Simulation summary

InGaAs2 (112) [P-4m2] [zincblende (110)]/Tm2O3 (110) [Ia-3] interface / r2SCAN+rVV10 / work of separation: 0.696 J/m² / shortest distance across: 1.95 Å / interface dipole: 1.74 eV
MnIr (101) [P4/mmm]/MnPt (101) [P4/mmm] interface / r2SCAN+rVV10 / work of separation: 4.38 J/m² / shortest distance across: 2.66 Å / contact potential: -0.150 eV
HfO2 (111) [Fm-3m]/CdTe (111)B [F-43m] interface / r2SCAN+rVV10 / work of separation: 0.407 J/m² / shortest distance across: 2.23 Å / interface dipole: -0.608 eV
P-3m1 Sm2O2S(0001) on F-43m AlP(111)A / r2SCAN+rVV10 / work of separation: 1.97 J/m² / shortest distance across: 1.85 Å / interface dipole: -1.34 eV
Cr3C (001) [Pnma]/Hf (10-10) [P63/mmc] interface / r2SCAN+rVV10 / work of separation: 5.61 J/m² / shortest distance across: 2.28 Å / contact potential: 0.705 eV
C2/c CaGa4O7(100) on P42/mnm SnO2(101) / r2SCAN+rVV10 / work of separation: 2.45 J/m² / shortest distance across: 1.91 Å / interface dipole: -0.791 eV
AuZn (110) [Pm-3m]/InGaP2 (100) [P-4m2] [zincblende (110)] interface, lattice match 2 / r2SCAN+rVV10 (remark: this method failed a lab check: work of separation) / work of separation: 1.48 J/m²
P-3m1 Zr5Te6(10-11) on Fm-3m Au(110) / r2SCAN+rVV10 / work of separation: 1.57 J/m² / shortest distance across: 2.74 Å / contact potential: -0.977 eV
Ama2 Sr2GeSe4(100) on F-43m GaN(110) / r2SCAN+rVV10 / work of separation: 0.772 J/m² / shortest distance across: 2.45 Å / interface dipole: -0.915 eV
Cmc21 BaMgF4(010) on I-42d CuGaS2(101) / r2SCAN+rVV10 / work of separation: 0.379 J/m² / shortest distance across: 1.99 Å / interface dipole: -0.727 eV
Ibam Ba2ZnSb2(110) on R-3m RbSmO2(10-14) / r2SCAN+rVV10 / work of separation: 0.504 J/m² / shortest distance across: 2.50 Å / interface dipole: 0.656 eV
P21/m ZrSe3(001) on R-3m Sb2Te3(0001) / r2SCAN+rVV10 / work of separation: 0.306 J/m² / shortest distance across: 3.79 Å / interface dipole: 0.104 eV